First-principles data

InGaZnO4 (amorphous, low density, 5.53 g/cm³), O atom (bonded to 3 In and 1 Ga; to 3 In without the defect; 3.04 Å from the defect) at an O vacancy holding one H (charge +1; as H on metal; the missing O was bonded to 3 Ga and 1 Zn; nearest metals Ga at 2.1 Å, Zn at 2.2 Å, Ga at 2.4 Å, Ga at 2.5 Å and Ga at 3.1 Å)
functional: HSE06 on r2SCAN geometries
remark: such values missed their lab check; a learned potential made the glass; the structure isn't a minimum in HSE06
nuclear quadrupole coupling constant C_Q of ¹⁷O: 2.32 MHz